Calculated properties

Tl<sub>2</sub>ReCl<sub>2</sub>Br<sub>4</sub> in C2/m, (001) surface, film thickness 11.8 Å / hybrid DFT (HSE06) (remark: not the ground state) / mean NN distance 2.628 angstrom / film thickness (nucleus to nucleus) 9.056 angstrom / shortest interatomic distance 2.344 angstrom
ScIn<sub>2</sub>N<sub>3</sub> in Cc / mTASK / theoretical largest energy gap near the Fermi level 2.280 eV / theoretical electronic gap between occupied and empty levels 2.280 eV